Simulation summary

formula  space group  theory  result
ZnBe3Se4  Pmm2  r2SCAN+rVV10  ρ_calc 4.63 g cm⁻³; decomposition energy ΔEd (compound minus competing phases) 17 meV atom⁻¹; cohesive energy 3.92 eV/atom
monoclinic BaCo2Ni3O10  No. 12  r2SCAN+U+rVV10  ρ_calc 4.72 g cm⁻³; decomposition energy ΔEd (compound minus competing phases) 49 meV atom⁻¹